Calculations on the (100) face of TiSi (titanium monosilicide) in #65 (7.3 Å film) with LDA (VWN) yield a DOS within ~0.2 eV of E_F of 0.749 states/eV per atom. With DFT (PBE), we obtain for a (100)-oriented film of tantalum titanium silicide (TaTiSi2) (about 7 Å thick (on the ordered crystal's own axes)) a DOS within ~0.2 eV of E_F of 0.723 states/eV per atom. Calculations on the (100) surface of TiIrO4 in I-4m2 (7.7 Å film) with DFT (PBEsol) yield a DOS within ~0.2 eV of E_F of 0.349 states/eV per atom. Calculations on the (100) face of zirconium tin telluride (ZrSnTe) in #129 (4.1 Å film) with DFT (PBEsol) (remark: doubtful) yield a DOS within ~0.2 eV of E_F of 0.739 states/eV per atom. Calculations on the (001) face of Mn-Au compound MnAu2 in #139 (8.6 Å film) with DFT (PBE) yield a DOS within ~0.2 eV of E_F of 0.590 states/eV per atom, a spin polarisation near the Fermi level of -37.13 % and a maximum local spin moment of 3.952 μB. Calculations on the Fe-Co compound FeCo3 in #47 with DFT (PBEsol) yield a DOS within ~0.2 eV of E_F of 1.002 states/eV per atom, a spin polarisation near the Fermi level of -55.42 % and a maximum local spin moment of 2.439 μB. With DFT-LDA, we obtain for the (001) surface of MnP-type PdGe in Pnma (12.7 Å film) a DOS within ~0.2 eV of E_F of 0.492 states/eV per atom. With DFT (PBE), we obtain for a (11-20)-oriented film of Sb (elemental antimony) (about 9 Å thick, with Sn for the outermost Sb) a DOS within ~0.2 eV of E_F of 0.527 states/eV per atom. Calculations on the (10-10) face of La-Ni-Zn compound LaNiZn in #189 (12.3 Å film) with DFT (PBE) yield a DOS within ~0.2 eV of E_F of 0.796 states/eV per atom. Calculations on the (11-20) surface of Hf3ZrN4 in R-3m (8.0 Å film) with DFT (PBE) yield a DOS within ~0.2 eV of E_F of 0.511 states/eV per atom. Calculations on Mo2As2O(0001) in #166 (18.9 Å film) with DFT (PBEsol) yield a DOS within ~0.2 eV of E_F of 0.831 states/eV per atom. With DFT (PBE), we obtain for the (11-20) face of Ag-Ga-Sn compound Ag2GaSn in #187 (8.1 Å film) (remark: doubtful) a DOS within ~0.2 eV of E_F of 0.422 states/eV per atom.